BSiPN<sub>4</sub> [#146] / PBEsol+D3 / softest optical mode frequency at q = 0 (negative if unstable) 161.6 cm⁻¹
Mg3Y6Cu2Ni [Cmmm] / DFT-PBEsol / softest optical mode frequency at q = 0 (negative if unstable) 61.09 cm⁻¹
chalcopyrite CuGaTe<sub>2</sub>, under uniaxial strain of +3% in the [110] direction / DFT-r2SCAN / softest optical mode frequency at q = 0 (negative if unstable) 59.67 cm⁻¹
Mo<sub>2</sub>N [#166], under an applied pressure of 2 GPa / DFT-PBEsol / softest optical mode frequency at q = 0 (negative if unstable) 142.3 cm⁻¹
YPSe<sub>4</sub> [#2], under an applied pressure of 0.5 GPa / HSE06+D3(BJ) / softest optical mode frequency at q = 0 (negative if unstable) 58.40 cm⁻¹
hexagonal diamond Si, under uniaxial strain of +1% in the [0001] direction / GFN1-xTB (tight binding) / softest optical mode frequency at q = 0 (negative if unstable) 93.46 cm⁻¹
MgAuZn2Se4 [I-42m], +1.2% biaxial strain in the (001) plane / DFT-HSE06 / softest optical mode frequency at q = 0 (negative if unstable) 36.45 cm⁻¹
Pt<sub>6</sub>CdAg<sub>3</sub> [#6], +2.25% biaxial strain in (010), no Poisson relaxation / PET-OMAD-S (machine-learned potential) / softest optical mode frequency at q = 0 (negative if unstable) 28.59 cm⁻¹
Cd<sub>4</sub>MgS<sub>4</sub>Se [#160], +1.6% biaxial strain parallel to (11-20) / DFT-PBEsol / softest optical mode frequency at q = 0 (negative if unstable) 28.93 cm⁻¹
InS [Pnnm], -4.5% biaxial strain in the (010) plane / DFT-PBEsol (remark: doubtful: it relaxed to a cell whose proportions differ from the given one's by over 8%) / softest optical mode frequency at q = 0 (negative if unstable) 39.81 cm⁻¹ / average high-frequency dielectric constant 12.32 / mean long-wavelength refractive index 3.510
Mg3GaN [Pm-3m] / DFT (LDA) / softest optical mode frequency at q = 0 (negative if unstable) 159.9 cm⁻¹
CrB<sub>3</sub> [#166] / DFT-HSE06 / softest optical mode frequency at q = 0 (negative if unstable) 310.2 cm⁻¹